Q: What does PBEsol give for CaRu2As2 [I4/mmm]?
A: The ρλ along the c-axis is 14.26 10⁻¹⁶ Ω m².

Q: What does r2SCAN+SOC give for Ba₆Sn₂PbGe₃ [#5]?
A: The electronic density of states near the Fermi level (within about 0.4 eV) is 0.398 states/eV per atom.

Task: estimate the r2SCAN result for Al₃InAs₄ [#215] (pressure: 3 GPa).
Answer: lowest Γ-point phonon frequency excluding acoustic modes (imaginary reported as negative) 71.01 cm⁻¹, average electronic part of the relative permittivity 8.795, isotropically averaged refractive index n(λ → ∞) 2.966 and n_e − n_o 0.000

Task: estimate the r2SCAN result for CoSnCl₄F₂ [#2].
Answer: Hill-averaged shear modulus G_H 21.34 GPa, VRH Young's modulus 52.19 GPa, highest Gamma-point phonon wavenumber of the calculated cell 477.6 cm⁻¹, largest single-site spin moment (m_max) 2.610 Bohr magnetons, E_mix (ref. CoSnF₆ and CoSnCl₆, both R3̄) 32.41 meV/atom and ν (Hill average) 0.223

Task: estimate the HSE06 result for CaLa₂YRu [#123].
Answer: calculated energy gap 0.00 eV

Task: estimate the r2SCAN result for MnRh₂Al₃ [#123] (remark: doubtful).
Answer: bulk elastic modulus 156 GPa

Q: What does PBEsol+SOC give for BaCoCuP₂ [#119]?
A: The electronic density of states near the Fermi level (within about 0.2 eV) is 0.788 states/eV per atom.

Task: estimate the HSE06 result for YAlC [#63].
Answer: formation enthalpy -0.51 eV/atom